Calculated properties

Crystal  Theory  Calculated smallest direct gap [eV]
double perovskite InNaCs₂Br₆  GLLB-SC  4.063